At the HSE level, CoPdSi (space group P4/nmm) shows a theoretical band gap of 0.00 eV.
According to HSE, CaSeO4 (space group I-4) has a theoretical band gap of 6.24 eV.